PBEsol gives monoclinic SrTiZn4Sb4 [P2/m] an average nearest-neighbor distance at the 12-coordinate Ti site of 3.323 Å.
PBE predicts that monoclinic Mg2TiB6 [C2/m] has an average nearest-neighbor distance at the 12-coordinate Ti site of 2.428 Å.